Calculated properties

crystal	theory	remark	surface reaction energy ΔE, each adsorbate in its own cell [eV]
surface reaction CH₂CCHNH₂* → CH₂CCHNH* + H* over θ-CuAl₂(101) (Al/Cu termination)	r2SCAN+rVV10//rev-vdW-DF2	not checked against measurements	-0.36